Calculated properties

| Crystal | Theory | Shortest bond from adsorbate C to surface Si [Å] | Longest C-N bond length within the adsorbate [Å] | C-C bond length within the adsorbate [Å] |
|---|---|---|---|---|
| CH3N(CH3)CH2CHN(CH2)CH2 surface species on a NiSi2(111) slab with silicon termination | rev-vdW-DF2 | 2.01 | 1.46 | 1.53 |